Simulation summary

We ran DFT (r2SCAN) on an O atom (bonded to 2 Ga and 1 Zn; 2.80 Å from the defect) (the higher in coupling of 2 such) at interstitial H (charge -1; as H on metal; nearest metals Zn at 1.6 Å, Ga at 1.8 Å, Ga at 2.7 Å, Ga at 2.8 Å and Ga at 2.8 Å) in a-Ga-Zn-O (cation ratio Ga:Zn = 5:1) (remark: such values missed their lab check; a learned potential made the glass; usually not the lowest form at this charge) and found that its C_Q(¹⁷O) is 5.27 MHz and its quadrupolar asymmetry is 0.77.
When an O atom (bonded to 2 In and 1 Ga; 3.14 Å from the defect) at interstitial H (charge +1; as a hydroxyl; nearest metals In at 2.6 Å, Ga at 2.6 Å, Ga at 2.7 Å, In at 2.9 Å and In at 2.9 Å) in amorphous In-Ga oxide (In:Ga = 3:1) is calculated with HSE06 on r²SCAN geometries (remark: such values missed their lab check; a learned potential made the glass), the C_Q(¹⁷O) is 5.90 MHz.
When an O atom (bonded to 2 Ga and 1 Zn; 3.41 Å from the defect) at interstitial H (charge -1; as H on metal; nearest metals Zn at 1.7 Å, Zn at 1.7 Å, Ga at 2.5 Å, Ga at 3.1 Å and Ga at 3.3 Å) in a-Ga-Zn-O (cation ratio Ga:Zn = 2:1) is calculated with HSE06 on r²SCAN geometries (remark: such values missed their lab check; a learned potential made the glass; usually not the lowest form at this charge; includes a lasting rearrangement of the glass), the C_Q(¹⁷O) is 5.64 MHz.
When an O atom (bonded to 3 Ga; 3.81 Å from the defect) at interstitial H (charge -1; as a hydroxyl; nearest metals Ga at 2.5 Å, Ga at 2.5 Å, Ga at 2.7 Å, Ga at 2.9 Å and Ga at 3.1 Å) in amorphous Ga2O3 is calculated with HSE06 on r²SCAN geometries (remark: such values missed their lab check; a learned potential made the glass; metals trap two of the electrons), the C_Q(¹⁷O) is 5.80 MHz.
When an O atom (bonded to 1 Ga and 2 Zn at 1.81 to 1.92 Å) in a-Ga-Zn-O (cation ratio Ga:Zn = 1:2) (defect-free, melt-quenched sample 7) is calculated with DFT (r2SCAN) (remark: such values missed their lab check; a learned potential made the glass), the C_Q(¹⁷O) is 4.37 MHz and the quadrupolar asymmetry is 0.29.
When an O atom (bonded to 1 In, 1 Ga and 1 Zn; to 1 In, 1 Ga and 2 Zn without the defect; 1.48 Å from the defect) at interstitial H (charge -1; as a hydroxyl; nearest metals Ga at 2.3 Å, Ga at 2.4 Å, In at 2.8 Å, In at 2.8 Å and Zn at 2.9 Å) in amorphous mixed oxide of indium, gallium and zinc in the atomic proportions 1:1:2 is calculated with HSE06 on r²SCAN geometries (remark: such values missed their lab check; a learned potential made the glass; it may ionize in a larger cell; metals trap two of the electrons, and in HSE06 such forms are almost never as stable as charge +1; includes a lasting rearrangement of the glass), the C_Q(¹⁷O) is -4.06 MHz.
When an O atom (bonded to 4 In; 3.33 Å from the defect) at an O vacancy (charge 0; the missing O was bonded to 3 In; nearest metals In at 1.9 Å, In at 1.9 Å, In at 2.5 Å, In at 3.0 Å and Ga at 3.4 Å) in amorphous In-Ga-Zn oxide (In:Ga:Zn = 3:2:1) is calculated with HSE06 on r²SCAN geometries (remark: such values missed their lab check; a learned potential made the glass), the C_Q(¹⁷O) is -2.11 MHz.
When an O atom (bonded to 1 In and 2 Ga; to 2 In and 2 Ga without the defect; 2.52 Å from the defect) at an O vacancy (charge +2; the missing O was bonded to 3 Ga; nearest metals Ga at 2.3 Å, Ga at 2.3 Å, Ga at 2.9 Å, Zn at 3.0 Å and Ga at 3.0 Å) in amorphous mixed oxide of indium, gallium and zinc in the atomic proportions 1:4:1 is calculated with LAK on r²SCAN geometries (remark: such values missed their lab check; a learned potential made the glass; includes a lasting rearrangement of the glass), the C_Q(¹⁷O) is 4.05 MHz.
We ran HSE06 on r²SCAN geometries on an O atom (bonded to 2 Ga and 1 Zn; 3.17 Å from the defect) at interstitial H (charge -1; as H on metal; nearest metals Zn at 1.7 Å, Ga at 2.0 Å, Zn at 2.0 Å, Ga at 3.1 Å and Zn at 3.2 Å) in amorphous mixed oxide of indium, gallium and zinc in the atomic proportions 2:1:2 (remark: such values missed their lab check; a learned potential made the glass; usually not the lowest form at this charge) and found that its C_Q(¹⁷O) is 5.15 MHz.
We ran HSE06 on r²SCAN geometries on an O atom (bonded to 1 Ga and 3 Zn; to 1 Ga and 2 Zn without the defect; 3.01 Å from the defect) at an O vacancy holding one H (charge -1; as H on metal; the missing O was bonded to 1 Ga and 2 Zn; nearest metals Ga at 1.5 Å, Zn at 1.5 Å, Zn at 1.9 Å, Zn at 3.1 Å and Zn at 3.2 Å) in a-Ga-Zn-O (cation ratio Ga:Zn = 1:5) (remark: such values missed their lab check; a learned potential made the glass; it may ionize in a larger cell; metals trap two of the electrons, and in HSE06 such forms are almost never as stable as charge +1) and found that its C_Q(¹⁷O) is 2.69 MHz.
We ran DFT (r2SCAN) on an O atom (bonded to 2 In and 2 Zn at 1.99 to 2.18 Å) in amorphous mixed oxide of indium, gallium and zinc in the atomic proportions 3:1:1 (defect-free, melt-quenched sample 6) (remark: such values missed their lab check; a learned potential made the glass) and found that its C_Q(¹⁷O) is -1.95 MHz and its quadrupolar asymmetry is 0.70.
We ran DFT (r2SCAN) on an O atom (bonded to 4 Zn; 3.42 Å from the defect) at interstitial H (charge -1; as a hydroxyl; nearest metals Zn at 2.6 Å, In at 2.7 Å, Ga at 2.8 Å, Zn at 2.8 Å and In at 2.8 Å) in amorphous In-Ga-Zn oxide (In:Ga:Zn = 5:1:6) (remark: such values missed their lab check; a learned potential made the glass; it may ionize in a larger cell; metals trap two of the electrons, and in HSE06 such forms are almost never as stable as charge +1) and found that its C_Q(¹⁷O) is -1.96 MHz and its quadrupolar asymmetry is 0.22.
When an O atom (bonded to 4 In; to 3 In without the defect; 3.73 Å from the defect) at an O vacancy (charge +2; the missing O was bonded to 3 In; nearest metals In at 2.1 Å, In at 2.1 Å, In at 2.7 Å, Zn at 3.0 Å and In at 3.8 Å) in a-In-Zn-O (cation ratio In:Zn = 5:1) is calculated with DFT (r2SCAN) (remark: such values missed their lab check; a learned potential made the glass), the C_Q(¹⁷O) is -1.82 MHz and the quadrupolar asymmetry is 0.50.
When an O atom (bonded to 3 In; 2.77 Å from the defect) at an O vacancy holding two H (charge 0; as two H on metals; the missing O was bonded to 2 In and 2 Ga; nearest metals Ga at 2.2 Å, Ga at 2.2 Å, In at 2.3 Å, In at 2.8 Å and In at 3.4 Å) in a-In-Ga-O (cation ratio In:Ga = 1:1) is calculated with HSE06 on r²SCAN geometries (remark: such values missed their lab check; a learned potential made the glass), the C_Q(¹⁷O) is -3.52 MHz.
We ran LAK on r²SCAN geometries on an O atom (bonded to 3 In and 1 Zn; 3.60 Å from the defect) at interstitial H (charge +1; as a hydroxyl; nearest metals Zn at 2.5 Å, In at 2.6 Å, In at 2.6 Å, Zn at 2.7 Å and In at 2.8 Å) in amorphous In-Zn oxide (In:Zn = 2:1) (remark: such values missed their lab check; a learned potential made the glass) and found that its C_Q(¹⁷O) is 2.80 MHz.
When an O atom (neighbours In at 2.15 Å (which has 5 O), In at 2.16 Å (6 O), In at 2.16 Å (6 O), In at 2.33 Å (6 O); 2.38 Å from the defect) at interstitial H (charge -1; as H on metal; nearest metals In at 1.7 Å, In at 2.2 Å, In at 2.6 Å, In at 2.8 Å and In at 2.9 Å) in glassy In2O3 is calculated with DFT (r2SCAN) (remark: such values missed their lab check; a learned potential made the glass; usually not the lowest form at this charge), the C_Q(¹⁷O) is 2.41 MHz and the quadrupolar asymmetry is 0.73.
We ran DFT (r2SCAN) on an O atom (bonded to 2 Ga; to 3 Ga without the defect; 2.95 Å from the defect) at an O vacancy (charge 0; the missing O was bonded to 1 In and 2 Ga; nearest metals Ga at 1.4 Å, In at 1.7 Å, Ga at 2.6 Å, Ga at 3.5 Å and Ga at 3.5 Å) in a-In-Ga-O (cation ratio In:Ga = 1:5) (remark: such values missed their lab check; a learned potential made the glass; includes a lasting rearrangement of the glass) and found that its C_Q(¹⁷O) is -6.21 MHz and its quadrupolar asymmetry is 0.45.
We ran HSE06 on r²SCAN geometries on an O atom (bonded to 3 In and 1 Ga; 3.05 Å from the defect) at an O vacancy with one H 2.7 Å away (charge -1; as H on metal; the missing O was bonded to 1 In and 3 Zn; the metals nearest to the vacant site are In at 1.4 Å, Zn at 2.2 Å, Zn at 2.4 Å, Zn at 3.0 Å and In at 3.2 Å) in glassy InGaZnO4 (remark: such values missed their lab check; a learned potential made the glass; metals trap two of the electrons, and in HSE06 such forms are almost never as stable as charge +1; includes a lasting rearrangement of the glass) and found that its C_Q(¹⁷O) is -2.73 MHz.
When an O atom (bonded to 1 Ga and 2 Zn; 3.21 Å from the defect) at interstitial H (charge +1; as a hydroxyl; nearest metals Zn at 2.3 Å, Ga at 2.5 Å, Ga at 2.6 Å, Zn at 2.7 Å and Ga at 3.1 Å) in amorphous mixed oxide of indium, gallium and zinc in the atomic proportions 1:3:6 is calculated with LAK on r²SCAN geometries (remark: such values missed their lab check; a learned potential made the glass), the C_Q(¹⁷O) is -4.33 MHz.
When an O atom (bonded to 4 In at 2.18 to 2.24 Å) in amorphous mixed oxide of indium, gallium and zinc in the atomic proportions 10:1:1 (defect-free, melt-quenched sample 7) is calculated with HSE06 on r²SCAN geometries (remark: such values missed their lab check; a learned potential made the glass), the C_Q(¹⁷O) is -3.78 MHz.
When an O atom (bonded to 1 In and 2 Ga at 1.86 to 2.15 Å) in amorphous In-Ga oxide (In:Ga = 1:2) (defect-free, quenched sample 5) is calculated with HSE06 on r²SCAN geometries (remark: such values missed their lab check; a learned potential made the glass; the sign means little, as η is near 1), the C_Q(¹⁷O) is 5.12 MHz.
When an O atom (bonded to 2 In and 1 Zn at 1.94 to 2.23 Å) in a-In-Zn-O (cation ratio In:Zn = 1:1) (defect-free, melt-quenched sample 7) is calculated with DFT (r2SCAN) (remark: such values missed their lab check; a learned potential made the glass), the C_Q(¹⁷O) is -5.16 MHz and the quadrupolar asymmetry is 0.63.
We ran HSE06 on r²SCAN geometries on an O atom (bonded to 2 In and 1 Ga at 1.85 to 2.16 Å) in amorphous In-Ga-Zn oxide (In:Ga:Zn = 2:3:1) (defect-free, quenched sample 8) (remark: such values missed their lab check; a learned potential made the glass) and found that its C_Q(¹⁷O) is 5.04 MHz.
We ran LAK on r²SCAN geometries on an O atom (bonded to 2 In and 1 Ga; 2.63 Å from the defect) at an O vacancy holding two H (charge +2; as one H on metal and a hydroxyl; the missing O was bonded to 3 In; nearest metals In at 2.1 Å, In at 2.1 Å, In at 2.2 Å, In at 3.0 Å and In at 3.5 Å) in amorphous In-Ga-Zn oxide (In:Ga:Zn = 4:1:1) (remark: such values missed their lab check; a learned potential made the glass; the structure isn't a minimum in HSE06) and found that its C_Q(¹⁷O) is 5.73 MHz.